MgHgTe2 (space group C2/m, monoclinic); r²SCAN-L (remark: doubtful: the gap is so narrow that the bands may be inverted); CBM effective mass: 0.27 m_0
PbSiO3 (space group Pm-3m, cubic), -1.5% (001) biaxial strain; LC-ωPBE; theoretical electronic band gap: 8.03 eV
CaSi2Al2 (space group P4/nmm, tetragonal), fixed CaGa2Al2 cell; HSE06; electronic density of states near the Fermi level (within about 0.2 eV): 0.455 states/eV per atom
HfPt2Au (space group P4/mmm, tetragonal), fixed HfPt2Ni cell; PBEsol (remark: without LO-TO splitting); top zone-centre optical mode: 203 cm-1
B3N2P (space group P3m1); GFN1-xTB (tight binding); theoretical electronic band gap: 1.85 eV
RbInF2Cl2 (space group P4/mmm, tetragonal); PET-MAD-S 1.6 (machine-learned potential); arithmetic mean of the Voigt and Reuss shear moduli: 20.71 GPa; VRH-averaged elastic modulus E: 53.82 GPa; stiffness matrix element C11: 120.2 GPa; stiffness matrix element C12: 13.49 GPa; stiffness matrix element C13: 18.87 GPa; stiffness matrix element C33: 69.72 GPa
RbBaBO3 (space group C2/m, monoclinic); r2SCAN; ΔEf: -2.62 eV atom⁻¹
rutile SnO2, -3.6% biaxial strain parallel to (100), zero out-of-plane strain; PBEsol; lowest zone-center optical phonon frequency (negative if imaginary): 123.7 cm-1
BaVPO6 (space group P312, trigonal); MS1; CBM effective mass: 1.61 m_0
AuIn3Sb2Te2 (space group P-4m2), on the lattice of AgIn3Sb2Te2; r2SCAN; lowest zone-center optical phonon frequency (negative if imaginary): 18.35 cm-1
SrRhCoP2 (space group I-4m2, tetragonal); PBEsol; volume per atom: 16.9 Å^3/atom
Fe3CoSn8 (space group P422); PBEsol (remark: not the ground state; doubtful: the cell isn't fully relaxed); net spin moment: 0.29 Bohr magnetons per atom
MgB2C2 (space group Pnnm, orthorhombic); r2SCAN; theoretical Eg (direct): 2.078 eV
CaPd2As2 (space group I4/mmm, tetragonal); r2SCAN; electronic density of states near the Fermi level (within about 0.2 eV): 0.363 states/eV per atom
Tl2Pb2S3 (space group C2/m, monoclinic), -1% (001) biaxial strain; r²SCAN+rVV10+SOC; E_strained − E_unstrained: 1.254 meV/atom; ⟨σ∥⟩ (tension positive): -0.736 GPa
Pb2HfZrO6 (space group P1, triclinic), at a pressure of 3 GPa; r2SCAN; lowest zone-center optical phonon frequency (negative if imaginary): 18.41 cm-1
Rb2AcYTeS3 (space group Pm); PBEsol; direction-averaged optical dielectric constant: 5.247; mean long-wavelength refractive index: 2.291
NbPd2 (space group Immm, orthorhombic); OFR2; volume per atom: 15.3 Å^3/atom
Au2CaSiTe4 (space group I-42m, tetragonal); r2SCAN; ΔEf: -0.42 eV atom⁻¹
HP3-SiS2; PBEsol; lowest zone-center optical phonon frequency (negative if imaginary): 115.6 cm-1; isotropic average of the lattice thermal conductivity tensor at 300 K: 10.80 W m-1 K-1; in-plane (⊥ c) lattice thermal conductivity at 300 K: 9.820 W m-1 K-1; c-axis lattice thermal conductivity at 300 K: 12.76 W m-1 K-1; directionally averaged lattice thermal conductivity at 300 K without isotope scattering: 10.97 W m-1 K-1
NaMgAs (space group F-43m, cubic); r²SCAN0; theoretical Eg (direct): 2.693 eV
RbC (space group P-62m), on the lattice of CsC; r2SCAN; theoretical Eg (direct): 3.773 eV
Ni2AuAg3 (space group P4/mmm, tetragonal); rSCAN (remark: doubtful: it includes the strain energy of another functional's geometry); ΔEf: 0.20 eV atom⁻¹
Lu5Co4Cu (space group P4/mmm, tetragonal); PET-OMat-S (machine-learned potential); volume per atom: 17.7 Å^3/atom